Crystal, Case, Functional, Remark, ⁷¹Ga quadrupole coupling C_Q (eQV_zz/h) [MHz]
low-density non-crystalline InGaZnO4 (mass density 4.75 g/cm³), "Ga atom (bonded to 4 O at 1.83 to 1.88 Å) (the lower in coupling of 2 such), defect-free, quenched sample 3", LAK on r2SCAN geometries, such values missed their lab check; a learned potential made the glass, -9.4